* bilayer of GaSe-type GaInSe2 (Se-In-Ga-Se from the bottom) on SnSe2 midway between AbC AccA and AbC BaaB stacking, stacking listed bottom to top, anions in uppercase, layers strained to a common in-plane lattice constant: rev-vdW-DF2 (remark: not checked against measurements; sensitive to the choice of valence shells) energy relative to AbC AccA stacking 21.92 meV per unit cell, d_int (distance between the layers' facing atomic planes) 3.173 Å
* monoclinic ZrO2, Zr-site Pd, spin state with total moment 1 μB for defect charge -1 and 0 μB for defect charge -2, metastable form of the defect at charge -2: HISS (remark: a lower electronic state was found; the host also self-traps holes; such values missed their lab check) spectral width of the emission at T = 0 K (h⁺ capture, initial q = -2) 0.55 eV
* TiO(CH3CH(CH3)O) adsorbed on N/Ti-terminated TiN(100): optB88-vdW//rev-vdW-DF2 (remark: the same calculation in rev-vdW-DF2 missed its lab check) ΔE_form (ref. Ti(s), CH4(g), H2O(g), H2(g)) -1.67 eV
* amorphous indium gallium zinc oxide with an atomic ratio of In:Ga:Zn = 3:1:2, Zn atom (bonded to 4 O; 2.37 Å from the defect) at interstitial H (charge -1; as a hydroxyl; nearest metals Zn at 2.4 Å, Zn at 2.5 Å, Ga at 2.9 Å, Ga at 3.2 Å and In at 3.3 Å): HSE06 on r2SCAN geometries (remark: such values missed their lab check; a learned potential made the glass; it may ionize in a larger cell; metals trap two of the electrons, and in HSE06 such forms are almost never as stable as charge +1; includes a lasting rearrangement of the glass) ⁶⁷Zn C_Q 37.5 MHz
* rutile GeO2, Ge vacancy, total magnetization (μB): 2 for q = -2, 1 for q = -3: DD-r2SCAN transition level ε(2-/3-) measured from the VBM 2.53 eV, transition level ε(2-/3-) measured down from the CBM 2.47 eV
* RuCl2(CO)2 adsorbed on RuAl(110) exposing both Al and Ru atoms: rev-vdW-DF2 (remark: this method missed its lab check) E_form (ref. Ru(s), CH4(g), H2O(g), HCl(g), H2(g)) -0.14 eV
* monoclinic HfO2, pair made of Hf-site Ca and Hf-site W, charge -2, spin 1, about C1 symmetry, nucleus: Ca with 7 O at 2.20 to 2.42 Å, part of the defect, 3.29 Å from the atom with the most spin: r2SCAN on HSE06 geometries quadrupole coupling constant e²qQ/h of ⁴³Ca -1.89 MHz, spin-up minus spin-down electron count in the atom's Voronoi cell 0.001 electrons
* TiSi2 (space group Cmcm), free-standing 1.14 nm thick (110) film, 20 atomic layers, both faces Si-terminated and cut 0.40 Å above the next Si layer: DFT-r2SCAN density of states at the Fermi level 0.447 states/(eV atom)
* amorphous In-Ga-O with In:Ga = 1:1, O atom (bonded to 1 In and 2 Ga; 3.33 Å from the defect) at an O vacancy with one H 2.1 Å away (charge -1; as H on metal; the missing O was bonded to 3 Ga; the metals nearest to the vacant site are Ga at 1.7 Å, In at 1.7 Å, Ga at 2.7 Å, Ga at 3.3 Å and Ga at 3.4 Å): DFT-r2SCAN (remark: not checked against measurements; a learned potential made the glass; metals trap two of the electrons, and in HSE06 such forms are almost never as stable as charge +1; includes a lasting rearrangement of the glass; without the cell's charged background, about 0.2 eV higher per unit of positive charge; with the core hole its sign may differ) O 1s binding energy shift without final-state effects, relative to the O average in the defect-free film 0.39 eV, O 1s binding energy shift without final-state effects, relative to the same atom in the absence of the defect -0.26 eV
* Ru (space group No. 194), complex of an interstitial N atom and a substitutional S_Ru defect, 96-atom host supercell, defects separated by 2.53 Å, no host atom adjacent to both, 5 ruthenium atoms next to the nitrogen: DFT-r2SCAN distance of the sulfur atom from its nominal lattice position 0.63 Å
* Ge at the Σ13 (510)[001] symmetric tilt grain boundary in bcc Mo, one solute atom per 0.76 nm²: RPBE (remark: only its sign in r2SCAN was checked against measurements) change in Griffith work of interfacial separation per solute atom (Rice-Wang, negative if embrittling), solute at the energetically preferred site on either fracture surface -1.33 eV
* amorphous SiO2 (1.4 free OH nm⁻²), one impact of a neutral 5 eV Cl atom, normal impact, in-plane distance from the aim point 0.34 Å for O (depth 0.6 Å) and 1.46 Å for Si (depth 1.2 Å), sample at 0 K, depths referenced to the topmost host atom, negative outward: r2SCAN molecular dynamics (remark: the total energy wasn't well conserved; one trajectory, not a mean; a learned potential made the glass) potential energy change ΔV at 112.1 fs along the trajectory 1.73 eV, potential energy change ΔV at 152.6 fs along the trajectory 1.82 eV, potential energy change ΔV at 193.1 fs along the trajectory 1.81 eV, potential energy change ΔV at 233.6 fs along the trajectory 1.28 eV
* ordered AlSb0.5As0.5 (space group No. 115), Al-site Au, ordered alloy: DD-RSH-CAM (remark: this charge state isn't settled) nearest-neighbour Au–As distance, charge state +1 2.51 Å, off-center distance of the Au dopant, charge state +1 0.25 Å
* (111) surface of palladium carrying 1.0 Cl per nm² on the terrace, etch step *Pd + *Cl → PdCl(g) (the Pd is an adatom, and takes Cl from the terrace), 1.05 nm² supercell: r2SCAN+rVV10 (remark: r2SCAN+rVV10's magnetism here may be an artefact; the saddle may be that of another motion) TS Bader partial charge on the reacting Cl atom -0.43 e
* short-circuited Pt/o-Hf0.5Zr0.5O2/Pt heterostructure (polar Pca2_1 phase, all layers (111)-oriented), 6 cation planes thick, ordered alloy, fcc Pt strained to fit the film, abrupt single-domain model, polarization counted from cubic fluorite, with W in place of all the outermost cations and 1 O added for each outermost cation at its top interface, polarized toward the top interface: TASK on r2SCAN+rVV10 geometries (remark: the same calculation in HSE06 missed its lab check; an electrode reconstructed; the film became distorted at an interface) electron barrier height for polarization directed away from the interface 2.77 eV, Φn (P pointing toward the interface) 2.23 eV, p-type Schottky barrier with polarisation pointing away from the interface 2.63 eV, hole barrier height for polarization directed toward the interface 3.16 eV
* Ge-H bond cleavage of cluster GeH2(SiH3)-H (SiGe model) by H2O(aq) helped by H3PO4, 3 additional explicit water molecules, 1 M etchant, direct pathway without adduct formation: LC-ωPBE-D3(BJ)/SMD//B3LYP-D4 (remark: this method missed its lab check) reactant-complex free energy at 25 °C, referenced to the free reactants 25.0 kJ mol⁻¹, Gibbs energy of the activated complex minus that of the isolated reactants at 25 °C (Ge–O formation and Ge–H rupture with 2-fold hydrogen transfer) 157.6 kJ mol⁻¹, ΔG of the product complex vs. separated reactants (25 °C) 34.0 kJ mol⁻¹
* rhombohedral BaTiO3, Ti-site Pd: G0W0@r2SCAN + r2SCAN relaxation energies (remark: not converged with the cell's size; less sure for a partly filled d or f shell; a charge may not be stable; a lower state may be missing; the carriers may be the host's own; the host's gap is unsure; a doubtful quasiparticle; not checked against measurements) transition level ε(3-/4-) measured from the VBM 4.13 eV
* beta-Ga2O3, pair made of O-site Cl and Ga-site Fe, charge +1, spin 5/2, on the O site with 3 Ga at a mean 1.91 Å and the Ga site with 6 O at a mean 2.00 Å, about C1 symmetry, nucleus: O with 2 Ga at 1.84 to 1.85 Å and 1 Fe at 1.93 Å, 1.93 Å from the atom with the most spin: DFT-HSE06 isotropic ¹⁷O hyperfine constant A_iso -15.6 MHz, A_dip(¹⁷O) (A∥ = A_iso + 2A_dip) 1.77 MHz, eQV_zz/h at the ¹⁷O nucleus 5.71 MHz, η 0.18, spin-up minus spin-down electron count in the atom's Voronoi cell 0.129 electrons, l = 0 projected spin population in the atom's PAW sphere 0.009 electrons
* HfF4 surface with (-111) orientation, reaction Hf* + 4 F* + 3 SiH4(g) → Hf vacancy + HfH3F(g) + 3 SiH3F(g) at a top Hf atom (originally bonded to 6 F), 1.78 nm² supercell: r2SCAN+rVV10 (remark: this method missed its lab check on which materials etch) overall reaction energy per removed atom 6.48 eV
* process that consumes MoF6(g), 2 SiCl4(g) and 7 H2(g) to deposit MoSi2(s) and evolve 8 HCl(g) and 6 HF(g): ωB97M-V with measured sublimation enthalpies and rev-vdW-DF2's formation energy of the solid (remark: this method missed its lab check) reaction enthalpy ΔH at T = 298 K 4.09 eV
* A-La2O3, pair made of La-site Si and La-site Si, charge 0, C1 but nearly Cs symmetry, local vibrational mode: the 5th highest of 6, mainly a stretch of O-Si: DFT-r2SCAN (remark: its lab check passed, but had no case like this) harmonic frequency shift Δω of the defect with a ³⁰Si–³⁰Si pair relative to ²⁸Si–²⁸Si -7.8 cm-1, harmonic wavenumber shift Δν for ¹⁸O-for-¹⁶O substitution at one oxygen atom 1.72 Å from the defect's silicon -22.9 cm-1
* PtSi (space group No. 62), (001) cleavage, MnP-type, b < a < c, cleaved between atomic layers 0.98 Å apart, both faces Si-terminated: r2SCAN+rVV10 on r2SCAN geometries (remark: not checked against measurements; in r2SCAN the structure is unstable, or nearly so, even before it's strained) relaxed work of separation W_sep in the 1×1 surface cell (both surfaces combined) 3.76 J/m², unrelaxed work of separation (both surfaces combined) 4.23 J/m², rigid-block cohesive strength estimated at the separation of maximum traction in r2SCAN 28.0 GPa
* near-interface V_As in a pseudomorphic Al0.25Ga0.75As/GaAs(001) heterostructure, 0.7 Å from the interface 1 plane, in GaAs, coordinated to 4 Ga: DFT-HSE06 (remark: one site in one model; the defect moves or rebonds away from this site; not converged with the cell's size; this method missed its lab check; includes rebonding) ΔQ = (Σ mi ΔR_i²)^½ between charge states -1 and -3 21.4 amu^½ Å
* adsorbate-free Cu(111), C atom (bonded to 3 H and O; one of 4 alike) of intact adsorbed Ti(OMe)4, surface coverage 1.14 nm⁻²: PBEsol ΔSCF on r2SCAN+rVV10 geometries (remark: not checked against measurements; the hole is probably overscreened in this small cell; a charge-transfer final state, so the main line may lie higher) core-level C 1s binding-energy shift (relative to C bonded to 3 H and O in gaseous Ti(OMe)4, after adding the adsorbate-free surface's work function) -0.20 eV
* H-passivated Si(110), neutral Ga atom on Si's site, cell area 1.25 nm²: HSE06-D3(BJ)//r2SCAN+rVV10 (remark: r2SCAN+rVV10 missed its lab check; its electronic state is in doubt) segregation energy from the sixth atomic layer to the top atomic layer (negative if favourable) 0.41 eV, segregation energy from the sixth atomic layer to the second atomic layer (negative if favourable) 0.09 eV, segregation energy from the sixth atomic layer to the third atomic layer (negative if favourable) 0.03 eV, segregation energy from the sixth atomic layer to the fourth atomic layer (negative if favourable) 0.00 eV, segregation energy from the sixth atomic layer to the top atomic layer, with that site's H gone to the gas as ½ H2 (negative if favourable) -0.41 eV
* aqueous-phase attack of the HF2⁻ ion that cleaves the Si–N bond of Si(NH2)3-NH2 (a cluster representing silicon nitride), cluster-continuum, 1 added explicit waters, etchant at 1 M, addition–elimination via an adduct: ωB97M-V/SMD//B3LYP-D4 (remark: this method missed its lab check; with so few waters the barrier may be far off; ωB97M-V's Si-N barriers are far below those from measured etch rates) gas-phase electronic contribution to ΔG‡ at 25 °C 17.7 kJ mol⁻¹, ΔΔG‡_solv (continuum model, 25 °C) -29.6 kJ mol⁻¹, vibrational zero-point term in the activation Gibbs energy at T = 25 °C 18.2 kJ mol⁻¹, thermal contribution to the activation enthalpy (excluding zero-point energy) at 25 °C -1.7 kJ mol⁻¹, -TΔS term in the Gibbs free energy barrier at 25 °C 51.8 kJ mol⁻¹
* cleavage of the Ge–Ge bond in the Ge cluster model Ge(OH)3-GeH3 by aqueous NH2O⁻, 3 extra explicit H2O, [etchant] = 1 M, associative pathway: ωB97M-V/SMD//B3LYP-D4 (remark: this method missed its lab check; the change with temperature is unreliable; ωB97M-V's barriers for Ge and SiGe are far above those from measured etch rates) Gibbs free energy barrier at 80 °C (largest rise from the reactants or any preceding minimum) 89.7 kJ mol⁻¹, log10(k_Eyring/s⁻¹) per bond at 80 °C with 1 mol/L etchant -0.4
* single Ir adatom at a type-A step edge (square microfacet) of Ni(111): RPBE (remark: the same calculation in r2SCAN+rVV10 missed its lab check on metal adatoms) adatom adsorption energy at the lower step edge, referenced to the isolated atom (negative if bound) -5.662 eV
* TiB2 (space group No. 191), vacancy-mediated Au diffusion, substituting for Ti, as a complex with a vacant Ti site: DFT-r2SCAN (remark: this method missed its lab check; may not be converged with the cell's size; an upper bound) activation energy for diffusion with a frozen-in vacancy concentration 4.70 eV
* rutile cell of 16 TiO2 formula units in which 1 Nd and 1 Ta occupy Ti sites, minimum-energy arrangement among those tried, cell and ions relaxed to zero stress, Cm, a ≤ b along the undistorted rutile axes, single-domain state, fixed cell, 0 K: DFT-PBEsol (remark: the same calculation in r2SCAN+rVV10 missed its lab check; the rutile cell is partly reconstructed; the rutile cell can't hold a distortion that may lower it; the cell is polar, so this may be a frozen ferroelectric's response; undoped rutile TiO2 comes out much too soft) average static dielectric constant 192, static relative permittivity along the a axis 198, static εr along b 198, total (ionic + electronic) dielectric constant in the c direction 179
* amorphous In-Ga-Zn oxide (In:Ga:Zn = 1:3:6), O atom (neighbours Zn at 1.92 Å (which has 4 O), Zn at 1.92 Å (4 O), Zn at 1.96 Å (4 O), In at 2.15 Å (6 O); 2.64 Å from the defect) at an O vacancy (charge +2; the missing O was bonded to 1 Ga and 2 Zn; nearest metals Zn at 2.3 Å, Zn at 2.4 Å, Ga at 2.5 Å, Zn at 2.9 Å and Ga at 3.0 Å): LAK on r2SCAN geometries (remark: such values missed their lab check; a learned potential made the glass) C_Q(¹⁷O) 1.82 MHz, quadrupole asymmetry parameter η 0.34
* amorphous Ga-Zn-O with Ga:Zn = 1:1, O atom (neighbours Ga at 1.84 Å (which has 4 O), Ga at 1.86 Å (4 O), Zn at 1.95 Å (4 O)), quenched sample no. 6, free of defects: r2SCAN ΔSCF (remark: not checked against measurements; a learned potential made the glass) O 1s BE shift vs. mean O BE of the defect-free film 0.41 eV